Simulation summary

transition-state theory on r²SCAN+rVV10 gives tetrakis(dimethylamido)hafnium adsorbed on OH-terminated 4H-SiC(0001) (one OH per surface Si atom) (at a gas pressure of 10 Pa, in a 0.98 nm² simulation cell) (remark: not checked against measurements; on the hexagonally stacked one of this polytype's two terraces) a log10 of the equilibrium fractional coverage by the intact molecule, ignoring reactions (250 °C) of -10.1.
transition-state theory on HSE06-D3(BJ)//r²SCAN+rVV10 gives MoCl5 adsorbed on a full inhibitor layer of (3-aminopropyl)triethoxysilane (bound by APTES + H* → SiC7H18NO2* + C2H6O; 1.4 per nm²), less one molecule per cell, on amorphous SiO2 surface with an OH density of 4.1 nm⁻² (at a gas pressure of 10 Pa, in a 1.45 nm² simulation cell) (remark: not checked against measurements; one patch of a glass that a learned potential made; the slab has a lower form; with estimated vibrations) a log10 of the equilibrium fractional coverage by the intact molecule, ignoring reactions (400 °C) of -2.6.
transition-state theory on ωB97M-V//r²SCAN+rVV10 predicts that tetrakis(dimethylamido)hafnium adsorbed on a full inhibitor layer of ethanol (bound by EtOH + OH* → C2H5O* + H2O; 4.5 per nm²), less one molecule per cell, on hydroxylated m-ZrO2(-111) slab carrying 4.5 bridging OH per nm² (at a gas pressure of 10 Pa, in a 1.33 nm² simulation cell) (remark: not checked against measurements; with estimated vibrations) has a log10 of the equilibrium fractional coverage by the intact molecule, ignoring reactions (250 °C) of -5.9.
transition-state theory on rev-vdW-DF2//r²SCAN+rVV10 predicts that bis(cyclopentadienyl)ruthenium adsorbed on a full inhibitor layer of butanethiol (bound by BuSH → C4H9S* + ½ H2; 6.1 per nm²) on Cu(111) (clean surface) (at a gas pressure of 10 Pa, in a 1.48 nm² simulation cell) (remark: not checked against measurements; with estimated vibrations) has a log10 of the equilibrium fractional coverage by the intact molecule, ignoring reactions (250 °C) of -9.8.